According to DFT (PBEsol), ordered Ta0.5Nb0.5WRu2Co4 (I4mm) has a ΔH_f of -0.13 eV per atom.
At the hybrid DFT (HSE06) level, In2AlN2As (P3m1) (remark: doubtful: it includes the strain energy of another functional's geometry) shows a ΔH_f of -0.18 eV per atom.
At the DFT-LDA level, ordered PbI1.5Br0.5 (P-3m1) shows a ΔH_f of -0.81 eV per atom.
At the DFT (PBEsol) level, C11H15AgCl2N2O2 (P1) (remark: doubtful: it includes the strain energy of another functional's geometry) shows a ΔH_f of -0.23 eV per atom.
At the DFT-LDA level, alpha-cristobalite SiO2 (P41212) (remark: doubtful: it includes the strain energy of another functional's geometry) shows a ΔH_f of -3.16 eV per atom. Measurements on SiO2 (P41212) find a formation enthalpy of -907.6 kJ/mol (low-cristobalite, 298 K).
According to DFT-LDA, SrPtAu4 (P-6m2) (remark: doubtful: it includes the strain energy of another functional's geometry) has a ΔH_f of -0.46 eV per atom.
According to hybrid DFT (HSE06), ScPt5As (P4/mmm) has a ΔH_f of -0.95 eV per atom.
At the SevenNet-0+D3(BJ) (machine-learned potential) level, LiHg2TlTe4 (I-42m) shows a ΔH_f of -0.25 eV per atom.